Calculated properties

transition-state theory on HSE06-D3(BJ)//r2SCAN+rVV10 predicts that the reaction O-H* + ZrCp(NMe2)3 → O-Zr(C5H5)(NMe2)2* + HNMe2 (ZrCp(NMe2)3 = (cyclopentadienyl)tris(dimethylamido)zirconium) at a full inhibitor layer of (dimethylamino)trimethylsilane (bound by SiMe3(NMe2) + H* → SiC3H9* + C2H7N; 2.5 per nm²), less one molecule per cell, on OH-terminated amorphous HfO₂ (6.7 OH nm⁻²) (1.19 nm² cell, gas at 10 Pa) (remark: not checked against measurements; a higher saddle may lie on the way; an unconfirmed saddle; one patch of a glass that a learned potential made; the separated products may be too high; with estimated vibrations) has a log10 of the net rate per site in s⁻¹ at 150 °C, ignoring competing reactions of 0.8, a log10 of the net rate per site in s⁻¹ at 250 °C, ignoring competing reactions of -0.4 and a log10 of the net rate per site in s⁻¹ at 350 °C, ignoring competing reactions of -1.3. transition-state theory on optB88-vdW//r2SCAN+rVV10 predicts that the reaction [C6H6N]* + ZrCl4 → Cl* + [C6H6N]ZrCl3* at a full inhibitor layer of aniline (bound by aniline → C6H6N* + ½ H2; 2.7 per nm²) on clean (110) surface of tungsten (1.48 nm² cell, gas at 10 Pa) (remark: not checked against measurements; from a constrained structure, not a true saddle; the product can fall back, so it assumes a further step that takes 1 s; with estimated vibrations) has a log10 of the net rate per site in s⁻¹ at 150 °C, ignoring competing reactions of -1.4, a log10 of the net rate per site in s⁻¹ at 250 °C, ignoring competing reactions of -3.8 and a log10 of the net rate per site in s⁻¹ at 350 °C, ignoring competing reactions of -5.4. transition-state theory on ωB97M-V//r2SCAN+rVV10 gives the reaction O-[C3H9Si]* + Ni(dmap)2 → O-Ni(dmap)* + [C3H9Si]dmap (Ni(dmap)2 = bis(1-dimethylamino-2-propoxo)nickel) at a full inhibitor layer of (dimethylamino)trimethylsilane (bound by SiMe3(NMe2) + H* → SiC3H9* + C2H7N; 2.8 per nm²), less one molecule per cell, on amorphous SiO2 with 4.1 OH per nm² (1.45 nm² cell, gas at 10 Pa) (remark: not checked against measurements; its electronic state is in doubt; one patch of a glass that a learned potential made; the slab has a lower form; with estimated vibrations) a log10 of the net rate per site in s⁻¹ at 150 °C, ignoring competing reactions of -25.6, a log10 of the net rate per site in s⁻¹ at 250 °C, ignoring competing reactions of -21.7 and a log10 of the net rate per site in s⁻¹ at 350 °C, ignoring competing reactions of -19.1. transition-state theory on optB88-vdW//r2SCAN+rVV10 predicts that the reaction C2H5S* + H2O → C2H6S + OH* at a full inhibitor layer of diethyl sulfide (bound by Et2S → C2H5S* + C2H5*; 2.5 per nm²) on clean (0001) surface of ruthenium (1.57 nm² cell, gas at 10 Pa) (remark: r2SCAN+rVV10 missed its lab check on layers' densities and losses; the loss may only thin the layer; the reference surface relaxed to a lower form) has a log10 of the net rate per site in s⁻¹ at 150 °C, ignoring competing reactions of -14.5, a log10 of the net rate per site in s⁻¹ at 250 °C, ignoring competing reactions of -10.6, a log10 of the net rate per site in s⁻¹ at 350 °C, ignoring competing reactions of -8.0 and a log10 of the net rate per site in s⁻¹ at 450 °C, ignoring competing reactions of -6.1.